Computed values

[optB86b-vdW on r2SCAN geometries] NiSi [Pnma, #62], Pd substitutional on Si, chemical potentials bounded by the elemental phases or spontaneous vacancy formation, competing compounds not considered (remark: not checked against measurements; may not be converged with the cell's size): E_sol(Pd), Ni-rich, μ_Pd = E_bulk(Pd) = 0.14 eV, E_sol(Pd), Si-rich, μ_Pd = E_bulk(Pd) = 1.12 eV
[r2SCAN+rVV10 on rescaled r2SCAN geometries] AlRu [Pm-3m, #221], interstitial F, ground-state configuration, F adjacent to 2 Al and 2 Ru, F2 gas as the F reservoir (remark: not checked against measurements): heat of solution without zero-point correction = 0.86 eV, zero-point-corrected dissolution energy (zero-point term from r²SCAN) = 0.89 eV
[PBEsol on r2SCAN geometries] CuAl2 [I4/mcm], Ru on Al's site (remark: not checked against measurements): heat of solution of ruthenium (references: bulk Ru and bulk Al) = 0.25 eV
[r2SCAN+rVV10 on r2SCAN geometries] cadmium interstitial in methylated silica glass (SiCOH) with two methyls per three silicon atoms, charge state +2, EF at midgap, averaged over the lowest-energy site of each cell (remark: not checked against measurements; the glass is a bond-switching model): solution energy relative to bulk Cd = 3.29 eV, dissolution energy with respect to a free Cd atom = 1.96 eV
[PBEsol on r2SCAN geometries] Ta4N3 [I4/mmm], interstitial Ni, an ordered alloy (remark: not checked against measurements): solution energy of Ni relative to bulk Ni = 2.20 eV
[DFT (r2SCAN)] an extra Ru atom in hydrogenated amorphous silicon carbonitride (SiCN:H) with 21% H, charge +1, Fermi level at mid-gap, mean over cells' lowest sites (remark: not checked against measurements; the glass is a bond-switching model; the guest binds to a flaw of the glass in some cells; the glass settled further in some cells): solution energy relative to bulk Ru = 1.32 eV, dissolution energy with respect to a free Ru atom = -4.95 eV
[DFT (r2SCAN)] AlOs [Pm-3m, #221], interstitial B, B at the most stable site, with 2 Al and 4 Os neighbors, relative to α-rhombohedral boron (remark: not checked against measurements): heat of solution without zero-point correction = 1.02 eV
[RPBE on r2SCAN geometries] an extra W atom in amorphous Ta50C25N25, relaxed from the largest voids, mean over sites (remark: not checked against measurements; a learned potential made the glass; the glass settled further at some sites): solution energy relative to bulk W = 0.80 eV
[DFT (r2SCAN)] interstitial Ba impurity in hydrogenated silicon carbonitride dielectric (amorphous SiCN:H, [H] = 39 at.%), charge state +1, EF at midgap, averaged over the lowest-energy site of each cell (remark: not checked against measurements; the glass is a bond-switching model; charge or spin leaves the guest in some cells; the glass settled further in some cells): solution energy relative to bulk Ba = -0.18 eV, dissolution energy with respect to a free Ba atom = -2.20 eV
[PBEsol on r2SCAN geometries] Ge atom inserted into amorphous Al2O3, total cell charge 0, mean over cells of the lowest-energy site (remark: not checked against measurements; a learned potential made the glass): solution energy relative to bulk Ge = 2.56 eV, dissolution energy with respect to a free Ge atom = -1.59 eV
[optB86b-vdW on r2SCAN geometries] Mo2C [Pbcn, #60], interstitial W (remark: not checked against measurements; it pushes an atom of Mo off its site): solution energy of W relative to bulk W = 5.81 eV
[PBEsol on r2SCAN geometries] MoSi2 [I4/mmm], Pt on Mo's site (remark: not checked against measurements; may not be converged with the cell's size): heat of solution of platinum (references: bulk Pt and bulk Mo) = 1.98 eV
[r2SCAN+rVV10 on r2SCAN geometries] interstitial Ge impurity in hydrogenated silicon carbonitride dielectric (amorphous SiCN:H, [H] = 39 at.%), charge state +2, EF at midgap, averaged over the lowest-energy site of each cell (remark: not checked against measurements; the glass is a bond-switching model): solution energy relative to bulk Ge = 3.73 eV, dissolution energy with respect to a free Ge atom = -0.33 eV
[DFT (r2SCAN)] Ir [Fm-3m, #225], substitutional Li (remark: not checked against measurements): solution energy of Li relative to bulk Li = -0.45 eV
[DD-PBE0 on r2SCAN geometries] Ga atom inserted into amorphous Si3N4, charge state +3, EF at midgap, averaged over the lowest-energy site of each cell (remark: not checked against measurements; a learned potential made the glass; the guest binds to a flaw of the glass in some cells): dissolution energy with respect to a free Ga atom = -0.13 eV
[DFT (r2SCAN)] Hf [P63/mmc, #194], substitutional Cu (remark: not checked against measurements): solution energy of Cu relative to bulk Cu = 0.67 eV